First-principles data

Crystal; Space group; System; Theory; Remark; Result
ordered NiGa0.5Al0.5; P4/mmm, no. 123; (110) biaxial strain, ε = +2%; SCAN; -; computed energy gap 0.00 eV
InGa2Al3N6; P3m1; -3% uniaxial strain along [0001]; PET-OMat-S (machine-learned potential); -; "elastic strain energy 10.06 meV atom⁻¹; uniaxial stress (+ tensile, − compressive) -8.791 GPa"
Cu5Li3; P3m1, no. 156; -; WC; doubtful: it includes the strain energy of another functional's geometry; ΔE_f 0.04 eV per atom
Hf4S5Se2Te; Cm; -; PET-OMat-S (machine-learned potential); without LO-TO splitting; highest optical phonon frequency at Γ 310 cm^-1
MoHfN2; C2/m, no. 12; -; DFT (r2SCAN); -; volume 10.7 Å³ per atom
ordered MgSnS0.5Te1.5; Pmmm, no. 47; (001) biaxial strain, ε = +4.5%; DFT (PBE); -; electronic DOS in a window of about ±0.2 eV centered on the Fermi energy 0.090 states/eV per atom
ordered Ge0.25Si0.75C; P3m1, no. 156; -; DFT (PBE); -; average high-frequency dielectric constant 7.263
ZrSiGeO6; P2; -; DFT (PBE); -; "cell length a 5.358 angstrom; b 6.167 angstrom; c 5.691 angstrom; crystal density 2.856 g/cm³; average distance from each atom to its closest neighbor 1.708 angstrom; interaxial angle β in the conventional cell 117.1 °"